DFT results

Q: What does r2SCAN give for Ba3Nb4O12 (Im-3m)?
A: The difference in %R between polarizations (λ = 633 nm) is 0 points and the redness minus yellowness (a* − b*) is 17.4.